Calculated properties

orthorhombic Re1 Si1 Ta1 (space group Ima2); r2SCAN; ε$_{1}$ at 633 nm: 19; imaginary part of the dielectric function at 633 nm: 26
Sr2Pt3CuSi4 (space group P-4m2); r2SCAN; Cu quadrupolar coupling magnitude: 5.56 MHz; highest NQR transition frequency for Cu: 2.78 MHz